## monoclinic Nb2Se3 (space group #11)
DFT (PBE) results
shortest bond length from Se to its first coordination sphere: 2.526 Å
largest Se–ligand distance in the first coordination shell: 2.995 Å

## monoclinic HfNbSe4 (space group #10)
r2SCAN+D3(BJ) results
shortest bond length from Se to its first coordination sphere: 2.610 Å
largest Se–ligand distance in the first coordination shell: 2.649 Å

## monoclinic LiMnSeTe (space group #8)
DFT (PBEsol) results
shortest bond length from Se to its first coordination sphere: 2.437 Å
largest Se–ligand distance in the first coordination shell: 2.522 Å

## Al2Ga6Te3Se3S2 (space group Pm)
r2SCAN+D3(BJ) results
shortest bond length from Se to its first coordination sphere: 2.463 Å
largest Se–ligand distance in the first coordination shell: 2.531 Å